| crystal | space group | system | functional | remark | result |
|---|---|---|---|---|---|
| film of Fm-3m CeO2(110) on I-42d CuAlSe2(110) | - | - | r2SCAN+rVV10 with HSE06 band edges | - | valence band offset E_v(film) − E_v(substrate) -2.05 eV; conduction band offset E_c(film) − E_c(substrate) -0.877 eV |
| I4/mmm SrO2(001) on F-43m GaAs(100) | - | - | r2SCAN+rVV10 with HSE06 band edges | - | valence band offset E_v(film) − E_v(substrate) -2.50 eV; conduction band offset E_c(film) − E_c(substrate) 0.898 eV |
| Y4HfN5 | C2/m | partner: Cu(001) | r2SCAN+rVV10 | - | interfacial adhesion work W_adh with Cu(001) at the r²SCAN+rVV10 level 1.81 J/m2; ratio of work of adhesion to work of cohesion for the interface with Cu(001) (DFT, r2SCAN+rVV10) 0.44; Cu(001) interface energy σ_int from r2SCAN+rVV10 1.67 J/m2 |
| monolayer GeS on Ti(0001) | - | - | r2SCAN+rVV10 with HSE06 band edges | the sheet didn't stay whole; this method failed a lab check: a barrier's change between two contacts, against spectra | n-type Schottky barrier height 1.39 eV; p-type Schottky barrier height 1.01 eV |
| Fm-3m Pt(111) on P-4m2 InGaAs2(100) [zincblende (110)], fit 4 | - | - | r2SCAN+rVV10 | this method failed a lab check: work of separation | interfacial work of separation 2.32 J/m2 |
| Fm-3m Al(110)/R-3m SrCN2(01-12) interface, fit 2 | - | - | r2SCAN+rVV10 with HSE06 band edges | this method failed a lab check: a barrier's change between two metals on one substrate | n-type Schottky barrier height 1.52 eV; p-type Schottky barrier height 2.89 eV |
| I23 Bi12GeO20(100) on Cmc21 Si2N2O(110) | - | - | r2SCAN+rVV10 | - | interfacial work of separation 1.82 J/m2; minimum distance across the interface d_min 1.62 Å; interface dipole barrier -2.04 eV |
| Fm-3m PtSn2(111) on Cmcm NbB(010) | - | - | r2SCAN+rVV10 | - | interfacial work of separation 2.66 J/m2; minimum distance across the interface d_min 2.61 Å; Φ(film) − Φ(substrate) 0.216 eV |